Within LAK ΔSCF on r2SCAN geometries, the metal atom (of those within 4 Å) whose 1s level changes most at an O vacancy (charge +2) in a-InGaZnO₄ model prepared by cooling at 3 K/ps (remark: not checked against measurements; a learned potential made the glass; some sites aren't minima in HSE06; some sites include a lasting rearrangement of the glass) is found to have a dispersion (1 s.d.) of gallium 2p core-level shifts among the 6 such sites occupied by gallium of 0.52 eV.